Simulation summary

Q: What does LAK give for the orthorhombic Al₃N₂P (100) surface in Imm2 (film thickness 10.0 Å)?
A: The valence band maximum below the vacuum level is 5.73 eV.

Q: What does PET-OMAD-S (machine-learned potential) give for Sn5Si3 in P-43m?
A: The K_0 is 51 GPa.

Task: estimate the PBE+D3(BJ) result for a 2D slab of orthorhombic tantalum nickel sulfide in Cmcm (2-layer-thick film).
Answer: work function 5.50 eV

Q: What does PBE give for Cᵢ⁰ in rhombohedral cobalt(II) carbonate in R3̄c (40 atoms per supercell)?
A: The total spin moment per cell is 2.004 μB and the maximum atom-resolved spin moment is 2.571 μB.

Q: What does AM05 give for a neutral Sb-on-S antisite (next to 1 Bi and 2 Sb) in a sheet of BiSbS3 (20-atom cell)?
A: The total spin moment per cell is 0.937 μB and the maximum atom-resolved spin moment is 0.259 μB.

Q: What does r2SCAN give for Si_P in orthorhombic lithium orthothiophosphate in Fmm2 (-0.75% biaxial strain in the (110) plane (indexed on the ordered cell), 1 in 4)?
A: The calculated largest gap near E_F is 3.100 eV and the calculated ε(lowest unoccupied) − ε(highest occupied) is 0.000 eV.

Task: estimate the RPBE result for the cubic iron disilicide (111) surface in Fm3̄m (film thickness 9.3 Å) (remark: doubtful: it includes the strain energy of another functional's geometry).
Answer: surface formation energy 1.24 J/m2

Task: estimate the PBE result for the rock salt indium(III) nitride (001) surface (film thickness 7.0 Å).
Answer: electronic density of states near the Fermi level (within about 0.2 eV) 0.116 states/eV per atom

Task: estimate the PBE result for Si3Ge3N8 in C2.
Answer: electron effective mass 0.37 m₀

Task: estimate the r2SCAN+D3(BJ) result for a 2D slab of hexagonal Hg₃AsSe₃SI in P6₃mc (3-layer-thick film).
Answer: average nearest-neighbour interatomic distance 2.510 angstrom, thickness between the outermost atoms 13.51 angstrom and mean interlayer spacing ⟨d⟩ 5.027 angstrom

Task: estimate the PBEsol result for hexagonal lithium persulfide in P6₃/mmc.
Answer: formation enthalpy -0.97 eV atom⁻¹

Q: What does PBEsol give for the (001) surface of PtSn4 in Ccce (6.4 Å film) (remark: doubtful: it includes the strain energy of another functional's geometry)?
A: The surface formation energy is 0.75 J/m2.

Q: What does PBEsol give for v_Si⁰ (next to 4 Hf and 2 Ta) in tetragonal HfTaSi₂ in P4/mmm (32 atoms per supercell)?
A: The electronic density of states near the Fermi level (within about 0.4 eV) is 0.472 states/eV per atom.

Q: What does PBE+D3(BJ) give for v_In⁰ in hexagonal InGaS₂ in P6̄m2 (32 atoms per supercell)?
A: The mean radial shift ⟨Δr⟩ of the defect's first neighbours (negative if inward) is -0.792 angstrom and the maximum host-atom displacement is 1.348 angstrom.

Task: estimate the PBEsol result for MnFeNi in P3m1.
Answer: elastic constant C13 129.8 GPa, elastic constant C33 549.6 GPa, elastic constant C44 116.5 GPa, VRH Poisson's ratio 0.280, polycrystalline longitudinal sound velocity 7.157 km/s and v_t (polycrystal) 3.954 km/s

Task: estimate the PET-OMat-S (machine-learned potential) result for monoclinic In₃GaN₂As₂ in Pm.
Answer: formation enthalpy 0.01 eV atom⁻¹

Q: What does PBEsol give for the (10-10) surface of Zr2NbN3 in P-3m1 (5.5 Å film)?
A: The surface formation energy is 2.66 J/m2.

Task: estimate the r2SCAN result for the L12 Fe₃Pt (111) surface (film thickness 6.5 Å).
Answer: electronic density of states near the Fermi level (within about 0.2 eV) 1.098 states/eV per atom, spin polarization P close to the Fermi level -79.18 % and maximum atom-resolved spin moment 3.111 μB

Q: What does PBE give for the tetragonal dibarium stannate (001) surface in I4/mmm (film thickness 6.7 Å)?
A: The valence band maximum below the vacuum level is 3.55 eV.

Q: What does LDA give for S_Te (3-fold site) in sylvanite AuAgTe₄ (substitution level 1/16)?
A: The calculated ε(lowest unoccupied) − ε(highest occupied) is 0.000 eV.

Task: estimate the LDA result for the rock salt tantalum monocarbide (001) surface in Fm3̄m (film thickness 6.7 Å).
Answer: electronic density of states near the Fermi level (within about 0.2 eV) 0.342 states/eV per atom

Task: estimate the PBEsol result for the hexagonal ReFe₃ (0001) surface in P6₃/mmc (film thickness 10.0 Å) (remark: doubtful).
Answer: electronic density of states near the Fermi level (within about 0.2 eV) 1.304 states/eV per atom

Q: What does PBE give for the tetragonal BaFe₂PAs (100) surface in I4mm (film thickness 7.8 Å) (remark: doubtful)?
A: The surface formation energy is 1.33 J/m2.

Task: estimate the PBE result for Fe_Cr in a sheet of CrMn₂O₆ (substitution level 1/4).
Answer: energy of substitution 2.06 eV